Simulation summary

The (100) face of Sr3Al2SnGe (space group Imm2, no. 44) (4.3 Å slab) was studied in PBEsol, where its surface energy equals 0.83 J/m². Within PBEsol, the neutral magnesium vacancy (V_Mg) (site 2 of 2) in Mg2AgInS4 (space group Cm, no. 8) (32-atom supercell) (remark: doubtful: the moment doesn't fit the electron count, so bands are partly filled on this k-mesh) is found to have a net spin moment of the cell of 0.739 μB and a largest spin moment on one atom of 0.140 μB. The (110) surface of Cs3IrH6 (space group Fm-3m) (6.3 Å film) was studied in r²SCAN+D3(BJ)+SOC, where its surface energy equals 0.36 J/m². The (110) face of Ir2ZnAl (space group Fm-3m, no. 225) (12.7 Å slab) was studied in r²SCAN+SOC, where its work function equals 5.01 eV. Mn8GaGe3 (space group Amm2, no. 38) was studied in r2SCAN, where its volume equals 15.5 Å³ per atom. The (11-20) face of Ba2H3I (space group P-3m1, no. 164) (8.9 Å slab) was studied in LDA, where its electron affinity equals 1.28 eV. Within r²SCAN+rVV10, Cr substituting for Ir in MoIr3 (space group P63/mmc) (1 in 18) is found to have a density of states within about 0.4 eV of the Fermi level of 0.539 states/eV per atom. Within r2SCAN, LaUAs2 (space group P4/mmm, no. 123) (remark: doubtful: it includes the strain energy of another functional's geometry) is found to have a formation energy of -1.41 eV per atom. Within rev-vdW-DF2, LuSb5TeO12 (space group P1) (remark: doubtful) is found to have a hole mass (harmonic mean over directions) of 1.625 m_e. Within PBEsol, the (110) face of MoFe4 (space group I4/m, no. 87) (4.5 Å slab) is found to have a work function of 4.24 eV. Molybdenum-site lead (Pb_Mo) (site 2 of 3) in Ti2Mo5 (space group R-3m, no. 166) (substituted fraction x = 1/20) was studied in r2SCAN, where its substitution energy equals 1.70 eV. The (110) face of L21 Rh2NiSn (8.6 Å slab) was studied in PET-OMat-S (machine-learned potential), where its surface energy equals 1.42 J/m². Within HSE03, the (010) face of Ga2AlAsTe3 (space group Cm, no. 8) (4.1 Å slab) is found to have a calculated smallest direct gap of 2.445 eV. Within HSE06, the (001) face of cadmium diarsenide (space group P41212, no. 92) (5.1 Å slab) is found to have a calculated band gap of 1.81 eV. As measured, bulk CdAs2 (I4122) has a band gap of 1.0 eV (approximate value, crystalline). Within HSE06, Al5PAsSb3 (space group R3m, no. 160) is found to have a calculated widest gap near the Fermi level of 1.045 eV and a calculated gap between filled and empty levels of 1.045 eV. The neutral gallium vacancy (V_Ga) in ordered Sc0.75Ga0.25N (space group C2/m, no. 12) (32-atom supercell) was studied in PBEsol (remark: doubtful), where its net spin moment of the cell equals 0.330 μB and its largest spin moment on one atom equals 0.058 μB. Within HSE06, CsVS2O8 (space group P-3) is found to have a calculated gap between filled and empty levels of 3.200 eV and a largest spin moment on one atom of 1.670 μB. CdHg2Zn2Se5 (space group I-4m2) was studied in HISS, where its calculated smallest direct gap equals 1.281 eV and its hole mass (harmonic mean over directions) equals 0.230 m_e. The (010) face of β-sodium gallate (3.6 Å slab) was studied in PBEsol+D3 (remark: doubtful: it includes the strain energy of another functional's geometry), where its surface energy equals 1.37 J/m². The neutral nitrogen vacancy (V_N) (site 1 of 2) in Sc2Hf3NbN6 (space group C2/m, no. 12) (36-atom supercell) was studied in PBEsol, where its density of states within about 0.4 eV of the Fermi level equals 0.274 states/eV per atom. BaAuBiSe3 (space group P21/m, no. 11) was studied in HSE06 (remark: doubtful: it includes the strain energy of another functional's geometry), where its formation energy equals -0.91 eV per atom. Within HSE06, a neutral Mo-on-Ni antisite in MoNiCu (space group P-6m2) (36-atom cell) is found to have a density of states within about 0.4 eV of the Fermi level of 0.406 states/eV per atom. Within HSE06, the (10-10) surface of Mg3RhPt2 (space group P-3m1) (11.4 Å film) is found to have a work function of 4.01 eV. The (10-10) face of Hf5MoN6 (space group P-62m, no. 189) (13.8 Å slab) was studied in PBEsol, where its density of states within about 0.2 eV of the Fermi level equals 0.449 states/eV per atom. HfZrBr4Cl2 (space group C2, no. 5) was studied in TM (remark: doubtful: it includes the strain energy of another functional's geometry), where its formation energy equals -1.67 eV per atom. HfTiTe4 (space group Imma) was studied in r2SCAN, where its volume equals 30.3 Å³ per atom. Within HSE12s, the (100) face of MnFe7 (space group Cmmm, no. 65) (4.2 Å slab) (remark: doubtful: it includes the strain energy of another functional's geometry) is found to have a surface energy of 0.95 J/m². Y6PdCu5 (space group Cmmm, no. 65) was studied in HSE03, where its density of states within about 0.4 eV of the Fermi level equals 0.574 states/eV per atom. TbCoC (space group P42/mmc) was studied in HSE12s, where its density of states within about 0.4 eV of the Fermi level equals 0.250 states/eV per atom, its spin polarisation near the Fermi level equals -24.00 % and its largest spin moment on one atom equals 5.977 μB. Mg2Rh (space group Cmcm) was studied in PBEsol, where its density of states within about 0.2 eV of the Fermi level equals 0.282 states/eV per atom, its shear modulus (Hill average) equals 43.85 GPa, its Young's modulus (Hill average) equals 113.1 GPa, its Poisson's ratio (Hill average) equals 0.290, its longitudinal speed of sound in a polycrystal equals 5.340 km/s and its transverse speed of sound in a polycrystal equals 2.906 km/s. Within r2SCAN, arsenic-site germanium (Ge_As) in K3Ag3As2 (space group R-3m, no. 166) (substituted fraction x = 1/8) is found to have a lattice constant a of 5.979 Å, a lattice constant c of 21.52 Å, a mean distance from the doped site to its 3 nearest neighbours of 2.580 Å and a change in volume per atom of 0.203 %. The (010) face of NiCu5 (space group Amm2, no. 38) (3.8 Å slab) was studied in r²SCAN+rVV10, where its magnetic moment equals 0.08 μB per atom.